Simulation summary

r2SCAN+rVV10 predicts that K₂Ba₂USe₆ in C2/m, #12 has an average Bader charge of K of 0.81 e, an average Bader charge of Ba of 1.43 e, an average Bader charge of U of 2.03 e and an average Bader charge of Se of -1.09 e.

DFT-r2SCAN gives Li₂CaP₂O₇ in R32, #155 an effective hole mass parallel to the ab plane of 10 mₑ and a m_h* along c of 1.4 mₑ.

DFT-r2SCAN gives Cu7Ge3 in C2/m a 3d orbital population per Cu atom (occupied states) of 9.7, an occupied Cu 3d band center relative to the Fermi level of -3.50 eV, a 4s orbital population per Ge atom (occupied states) of 1.6, an occupied Ge 4s band center relative to the Fermi level of -8.93 eV, a 4p orbital population per Ge atom (occupied states) of 3.3 and an occupied Ge 4p band center relative to the Fermi level of -4.36 eV.

r2SCAN + spin-orbit coupling gives Cs₂Pt₃Po₄ in Fmmm, #69 a magnitude of the valence-band spin splitting of 0.00 meV, a valence-band spin-splitting constant of 0.00 eV Å, a spin splitting of the conduction band of 0.00 meV and a coefficient α of the linear-in-k spin splitting in the conduction band of 0.00 eV Å.

DFT-r2SCAN predicts that CrMn6SnN2 in P4/mmm has a formation enthalpy of -0.31 eV/atom.

DFT-r2SCAN gives Ca3RhCu3 in C2/m a plasma energy ħω_p of 2.94 eV, an rms Fermi velocity ⟨v_F²⟩^(1/2) of 4.26 ×10⁵ m/s, a bulk resistivity × electron mean free path of 27.0 ×10⁻¹⁶ Ω m², a smallest intraband plasma frequency of 2.74 eV, a maximum Drude plasma frequency of 3.12 eV and a resistivity scaling figure of merit ρλ for the best axis of 23.7 ×10⁻¹⁶ Ω m².

r2SCAN+rVV10 shifted to the HSE06 gap gives Mg₂TeI₂ in R3̄m, #166 a RI (long-wavelength limit) of 2.31, an optical permittivity ε_opt of 5.32, a refractive index n (λ = 589 nm) of 2.43, a zero-frequency electronic birefringence Δn(0) of 0.056, a birefringence Δn at 589 nm of 0.086 and a direct absorption edge (α = 1 μm⁻¹) of 3.16 eV.

DFT-r2SCAN gives MgTa₂O₆ in Pmn2₁, #31 a stiffness coefficient c44 of 93.4 GPa, a stiffness coefficient c55 of 76.2 GPa and a stiffness coefficient c66 of 70.6 GPa.

DFT-HSE06 gives Ruddlesden–Popper BaLa₂In₂O₇ a calculated electronic band gap of 4.09 eV.

DFT-r2SCAN gives La₆Mg₂₃ in Fm3̄m, #225 an interband part of Im ε(ω) at a photon energy of 3 eV of 11 and an interband part of Im ε(ω) at a photon energy of 5 eV of 2.7.

DFT-r2SCAN gives HfZrZn₃ in Cmcm, #63 an interband part of Im ε(ω) at a photon energy of 0.5 eV of 56, an interband part of Im ε(ω) at a photon energy of 0.75 eV of 37, an interband part of Im ε(ω) at a photon energy of 1 eV of 25, an interband part of Im ε(ω) at a photon energy of 1.25 eV of 18, an interband part of Im ε(ω) at a photon energy of 1.5 eV of 18 and an interband part of Im ε(ω) at a photon energy of 2 eV of 13.

r2SCAN+rVV10 gives Tl₃Pb₂PaS₆ in C2/m, #12 a formation enthalpy of -0.98 eV/atom.

DFT-r2SCAN gives HfCr₂ in Cmcm, #63 an average Bader charge of Hf of 1.13 e and an average Bader charge of Cr of -0.56 e.

DFT-r2SCAN predicts that ZrNb(PO₄)₃ in R3c, #161 has a valence-band separation E_v1 − E_v2 of 0.00 eV.

DFT-r2SCAN gives MgNbB₄ in P6/mmm, #191 an interband part of Im ε(ω) at a photon energy of 0.5 eV of 1.0, an interband part of Im ε(ω) at a photon energy of 0.75 eV of 3.9, an interband part of Im ε(ω) at a photon energy of 1 eV of 12, an interband part of Im ε(ω) at a photon energy of 1.25 eV of 14, an interband part of Im ε(ω) at a photon energy of 1.5 eV of 15 and an interband part of Im ε(ω) at a photon energy of 2 eV of 17.

DFT-r2SCAN gives SrAg₁₁Zn in C2/m, #12 (remark: metallic, and in good metals electrons carry most of the heat) a K/G of 3.42, a longitudinal elastic wave velocity (v_l) of 3.58 km s⁻¹, a shear wave velocity of 1.64 km s⁻¹, an average speed of sound of 1.85 km s⁻¹, a Debye temperature of 207 K and a glass limit of κ_lat of 0.54 W m⁻¹ K⁻¹.

r2SCAN+rVV10 predicts that Rb2Ba(SeO3)2 in R-3m has an average Bader charge of Rb of 0.88 e, an average Bader charge of Ba of 1.66 e, an average Bader charge of Se of 1.99 e and an average Bader charge of O of -1.23 e.

r2SCAN+rVV10 predicts that YAuGeTe₃ in P2₁/m, #11 has a 5s orbital population per Te atom (occupied states) of 1.8, a centroid of the occupied Te 5s PDOS (E_VBM = 0) of -11.14 eV, a 5p orbital population per Te atom (occupied states) of 4.4 and a centroid of the occupied Te 5p PDOS (E_VBM = 0) of -2.57 eV.

r2SCAN+rVV10 predicts that KAgCu₂Cl₄ in I222, #23 has a 3p orbital population per Cl atom (occupied states) of 5.6 and a centroid of the occupied Cl 3p PDOS (E_VBM = 0) of -4.22 eV.

DFT-r2SCAN predicts that Zr₂TiRu₃ in P4/mmm, #123 has a plasma energy ħω_p of 4.52 eV, an rms Fermi velocity ⟨v_F²⟩^(1/2) of 7.20 ×10⁵ m/s, a bulk resistivity × electron mean free path of 17.8 ×10⁻¹⁶ Ω m², a smallest intraband plasma frequency of 4.43 eV, a maximum Drude plasma frequency of 4.56 eV and a resistivity scaling figure of merit ρλ for the best axis of 17.5 ×10⁻¹⁶ Ω m².

r2SCAN+rVV10 gives C₁₁H₈Cl₂N₂O₂ in P1̄, #2 a shortest C–H bond length of 1.08 angstrom, a shortest C–O bond length of 1.21 angstrom, a shortest C–N bond length of 1.32 angstrom, a shortest C–C distance of 1.37 angstrom, a shortest N–N distance of 1.37 angstrom and a shortest C–Cl bond length of 1.73 angstrom.

DFT-r2SCAN gives Y₆PtCu₂ in Immm, #71 a DOS(E_F) of 0.86 per eV per atom.

DFT-r2SCAN gives the 119Sn Mössbauer spectrum of UAu2Sn in I4/mmm a Sn isomer shift δ (vs. CaSnO₃ or SnO₂) of 2.02 mm/s, a quadrupole splitting ΔE_Q of Sn of -0.66 mm/s, a tin electric field gradient (V_zz) of 7.91 ×10²¹ V/m² and an EFG asymmetry (Sn) of 0.00.

r2SCAN+rVV10 gives Cs₃Rh₂Br₉ in P6₃/mmc, #194 a formation enthalpy of -1.25 eV/atom.

DFT-r2SCAN gives Ta3AlN in Cmcm an aluminum electric field gradient (V_zz) of -1.71 ×10²¹ V/m², an EFG asymmetry (Al) of 0.94, an abs(C_Q) for Al of 6.07 MHz, an Al NQR frequency ν_NQR (highest line) of 1.62 MHz, a nitrogen electric field gradient (V_zz) of -1.37 ×10²¹ V/m² and an EFG asymmetry (N) of 0.77.

r2SCAN+U predicts that CsPbCrF6 in Imma has a calculated electronic band gap of 3.42 eV.

DFT-r2SCAN gives VFeRuGa in F4̄3m, #216 a d ln M/d ln V of 13.8 and a bulk modulus −V(∂P/∂V) of 193 GPa.

DFT-r2SCAN predicts that HfRhPdAu in Pmmm has a rigidity modulus of 92.9 GPa, an E-modulus of 242 GPa, a Poisson's ratio σ of 0.30, a density of 15.1 g/cm³, a bulk modulus −V(∂P/∂V) of 206 GPa and a universal anisotropic index of 0.32.

r2SCAN+rVV10 predicts that Ca₂Al(OH)₆I·2H₂O in P1, #1 has a conduction-band effective mass of 0.48 mₑ.

DFT-r2SCAN predicts that Y5Rh2Au2 in Cmce has an interband part of Im ε(ω) at a photon energy of 3 eV of 12 and an interband part of Im ε(ω) at a photon energy of 5 eV of 5.0.

r2SCAN+rVV10 gives C₁₃H₁₀Cl₂N₂O in P1̄, #2 an electron effective mass for density of states calculations of 11 mₑ, an effective density of states in the conduction band at 300 K of 9.1e+20 cm⁻³, an energy of the next conduction band above the lowest one of 0.27 eV, an effective mass (holes) of 9.5 mₑ, a valence band DOS mass of 11 mₑ and a N_V (300 K) of 8.6e+20 cm⁻³.

r2SCAN + spin-orbit coupling gives AgBiTe₂ in Pnma, #62 a magnitude of the valence-band spin splitting of 0.00 meV, a valence-band spin-splitting constant of 0.00 eV Å, a spin splitting of the conduction band of 0.00 meV and a coefficient α of the linear-in-k spin splitting in the conduction band of 0.00 eV Å.